Simulation summary

- bixbyite indium(III) oxide, Re substituting for In, minimum-energy configuration at every charge state: DD-r2SCAN (remark: not checked against measurements) ε(+3/+2) − E_v 1.76 eV, pressure coefficient of the (+3/+2) transition level relative to the valence band maximum -26 meV/GPa, ∂(E_CBM − ε(+3/+2))/∂P 62 meV/GPa
- beta-Si3N4 (space group P63/m), O on N's site next to P on Si's site, in its lowest form at each charge: DD-r2SCAN (remark: the pair may not be bound; not checked against measurements) ε(+2/0) − E_v 2.38 eV, pressure coefficient of the (+2/0) transition level relative to the valence band maximum 10 meV/GPa, ∂(E_CBM − ε(+2/0))/∂P 4 meV/GPa
- vacancy of W beside O on Se's site in free-standing monolayer 2H-WSe2: rev-vdW-DF2 (remark: such values missed their lab check) ε(+1/0) − E_v -0.06 eV, E_c − ε(+1/0) 1.66 eV, charge-state transition energy E(+1/0) on the absolute vacuum scale -5.37 eV, ε(0/−1) − E_v 0.79 eV, E_c − ε(0/−1) 0.81 eV, charge-state transition energy E(0/-1) on the absolute vacuum scale -4.53 eV
- t-tellurium, interstitial Cr: DD-RSH-CAM (remark: an unsure finite-size correction; a lower state may be missing; spin-orbit coupling matters here, and is left out; less sure for a partly filled d or f shell; a charge may not be stable; this method missed its lab check) ε(+2/+1) − E_v 0.15 eV, E_c − ε(+2/+1) 0.29 eV
- cubic Y2O3 (space group Ia-3), Zn on Y's site, on the 24d site with 6 O neighbours at a mean 2.28 Å: DD-RSH-CAM (remark: a charge may not be stable; the carriers may be the host's own; the host's gap may be too wide; this method missed its lab check) ε(+2/+1) − E_v 2.04 eV, E_c − ε(+2/+1) 5.04 eV, ε(+1/0) − E_v 2.20 eV, E_c − ε(+1/0) 4.88 eV
- zinc selenide, interstitial B: HSE (remark: a lower state may be missing; a charge may not be stable; the host's gap may be too narrow; this method missed its lab check) ε(+1/0) − E_v 1.99 eV, E_c − ε(+1/0) 0.43 eV, ε(0/−1) − E_v 2.21 eV, E_c − ε(0/−1) 0.21 eV
- monoclinic gallium(III) oxide, interstitial Mo: HSE (remark: a lower state may be missing; less sure for a partly filled d or f shell; the host's gap may be too narrow; this method missed its lab check) ε(+5/+4) − E_v 1.32 eV, E_c − ε(+5/+4) 2.91 eV, ε(+4/+3) − E_v 2.82 eV, E_c − ε(+4/+3) 1.40 eV, ε(+3/+2) − E_v 3.15 eV, E_c − ε(+3/+2) 1.07 eV
- rutile tin dioxide, Mn substituting for Sn, minimum-energy configuration at every charge state: DD-r2SCAN (remark: not checked against measurements) ε(+1/0) − E_v 0.88 eV, pressure coefficient of the (+1/0) transition level relative to the valence band maximum -9 meV/GPa, ∂(E_CBM − ε(+1/0))/∂P 63 meV/GPa